Calculated properties

1. bond scission of adsorbed Al(CH$_{3}$)$_{3}$Cl that gives Al(CH$_{3}$)$_{3}$* and Cl* on copper (111): harmonic transition-state theory on optB88-vdW//rev-vdW-DF2 (remark: the same calculation in rev-vdW-DF2 missed its lab check on barriers; only an estimate, as no saddle converged) log10 of the forward rate constant in s⁻¹ (200 °C) 10.8, log10 of the forward rate constant in s⁻¹ (300 °C) 11.1, log10 of the forward rate constant in s⁻¹ (400 °C) 11.4, log10 of the backward rate constant in s⁻¹ (300 °C, per site at unit coverages) 10.3
2. reaction of H$_{2}$O$_{2}$ with SiH(SiH$_{3}$)$_{2}$(OSiH$_{3}$) in water to give H$_{2}$O and Si(OH)(SiH$_{3}$)$_{2}$(OSiH$_{3}$), 1 M in pure H2O, no dissociation, no explicit solvent waters: PBE0-D3(BJ)/SMD//B3LYP-D4 (remark: checked against only a few measurements) Gibbs energy of reaction at 25 °C -423.4 kJ/mol
3. Al(CH3)3Cl adsorbed on Al/Ir-terminated IrAl(110): rev-vdW-DF2 shortest bond from adsorbate Al to surface Ir 2.69 Å, shortest bond from adsorbate Al to surface Al 3.02 Å, shortest bond from adsorbate C to surface Ir 2.24 Å, shortest bond from adsorbate C to surface Al 2.47 Å, shortest bond from adsorbate Cl to surface Ir 2.47 Å, longest Al-C bond length within the adsorbate 2.52 Å
4. pre-reaction complex of the gas-phase ligand exchange HfCl$_{4}$ + Zn(C$_{2}$H$_{5}$)$_{2}$ → Hf(C$_{2}$H$_{5}$)Cl$_{3}$ + Zn(C$_{2}$H$_{5}$)Cl, spin-zero state: ωB97X-D3(BJ) Zn-Cl distance (bond that the reaction forms) 2.73 Å, Zn-Cl Mayer bond order (bond that the reaction forms) 0.19
5. polar o-phase (Pca21) ZrO$_{2}$ (111) film with 5 layers of metal ions and vacuum on both sides, polar axis: c, adsorbed HF: 4 per face, cell area: 46 Å²: one-shot HSE06 on r²SCAN+rVV10 orbitals and geometries (remark: this method missed its lab check; some molecules are loosely bound and turn easily; sensitive to the arrangement of H; the k-mesh can miss a band edge) ionisation energy (from the bulk band edge, polarization's positive face) 7.33 eV, ionisation energy (from the bulk band edge, polarization's negative face) 9.59 eV
6. W(110) with adsorbed WHOCl$_{3}$: rev-vdW-DF2 (remark: some starts fell apart, so it may be short-lived) net Bader charge on the adsorbate -1.77 e, work function change on adsorption (one adsorbate per 1.14 nm²) 0.37 eV, highest harmonic wavenumber of the adsorbate 1456 cm-1
7. amorphous In-Ga-Zn oxide (In:Ga:Zn = 1:1:4), O atom (bonded to 1 In and 3 Zn; 2.69 Å from the defect) at interstitial H (charge -1; as H on metal; nearest metals Zn at 1.7 Å, In at 1.9 Å, Zn at 2.5 Å, In at 2.9 Å and Zn at 3.2 Å): HSE06 on r²SCAN geometries (remark: such values missed their lab check; a learned potential made the glass; usually not the lowest form at this charge) quadrupole coupling C_Q of ¹⁷O 3.32 MHz
8. first intermediate in the aqueous cleavage of the B-N bond of B(OH)2-NHBH2 (a cluster model of boron nitride) by HF2⁻, 3 further explicit waters, etchant at 1 mol/L, associative path; at this point: adduct: ωB97M-V/SMD//B3LYP-D4 B-N Wiberg bond order (bond to the leaving group) 0.79, intrinsic atomic orbital charge on the central B 0.90 e, intrinsic atomic orbital charge on the leaving N -0.81 e, B-F Wiberg bond order (new bond) 0.64